Computed values

| Compound | System | Functional | Remark | ⁶⁷Zn C_Q [MHz] |
|---|---|---|---|---|
| amorphous InGaZnO_x (In/Ga/Zn molar ratio 1/3/6) | Zn atom (bonded to 4 O at 1.94 to 2.11 Å), no defects, quench #4 | LAK on r2SCAN geometries | such values missed their lab check; a learned potential made the glass | 22.5 |